DFT results

With r²SCAN, we obtain for RhTc2O6 [P42/mnm] a K0 of 258 GPa.

With r²SCAN+rVV10, we obtain for Mg₂HfSe₄ [P4₁22] a K0 of 62 GPa.